formula, symmetry, system, functional, theoretical energy band gap [eV]
monoclinic YScTa₂Ir₄Sb₄, P2₁, periodic 2/2 multilayer, HLE17, 0.6
TaPtSe4, P-3m1, 2 + 2 superlattice, HSE06+D3(BJ), 0.0
tetragonal rubidium copper gold carbide Rb₂CuAuC₄, P4/mmm, periodic 1/1 multilayer, r²SCAN+D3(BJ), 2.1
monoclinic Sr₂Ca₄SeTe₅, C2/m, -, hybrid DFT (HSE06), 2.4